[DD-PBE0 on HSE06 geometries] alpha-quartz O₂Si [P3₂21], substitutional N impurity at the O site neighboring the H interstitial, charge -1, spin 1/2, about C1 symmetry, nucleus: O with 2 Si at 1.60 to 1.62 Å, 3.63 Å from the atom with the most spin (remark: this charge is never the stable one): ¹⁷O A_iso = -10.0 MHz, electron–nuclear dipolar coupling constant T for ¹⁷O (A∥ = A_iso + 2T) = -0.42 MHz, CQ(¹⁷O) = -5.37 MHz, net unpaired spin inside the atomic Voronoi polyhedron = 0.005 electrons